Calculated properties

With PBEsol, we obtain for hexagonal scandium aluminum oxide (Sc2AlO) (P6_3/mmc) a formation energy of -1.74 eV/atom.
With HSE06, we obtain for orthorhombic PtPbSeTe (Amm2) (remark: doubtful: it includes the strain energy of another functional's geometry) a formation energy of -0.20 eV/atom.
With r2SCAN, we obtain for cubic potassium titanium ruthenium oxide (K2TiRuO6) (Fm-3m) a formation energy of -1.99 eV/atom.
Calculations on rhombohedral Cd2BiSbO6 (R-3) with LDA yield a formation energy of -1.28 eV/atom.
With PBEsol, we obtain for tetragonal bismuth orthoniobate (BiNbO4) (I4_1/a) a formation energy of -2.16 eV/atom.
Calculations on tetragonal Sr2Ca2As2S (I4/mmm) with PET-OMat-S (machine-learned potential) yield a formation energy of -1.29 eV/atom.
With r2SCAN, we obtain for cubic cesium potassium aluminum hydride (Cs2KAlH6) (Fm-3m) a formation energy of -0.35 eV/atom.
Calculations on tetragonal Rh-Ag-In compound Rh2AgIn3 (P4/mmm) with AM05 yield a formation energy of -0.26 eV/atom.
With PBEsol, we obtain for monoclinic ordered Cs0.25Rb0.25K0.5O (C2) a formation energy of -1.08 eV/atom.
With MACE-MPA-0 (machine-learned potential), we obtain for rhombohedral strontium nickel silicide (SrNiSi2) (R-3m) a formation energy of -0.55 eV/atom.
With vdW-DF3-opt1, we obtain for Zr4GaN2S (P-6m2) a formation energy of -1.62 eV/atom.
With HSE06, we obtain for triclinic Sn2Ta3SbO12 (P1) a formation energy of -2.27 eV/atom.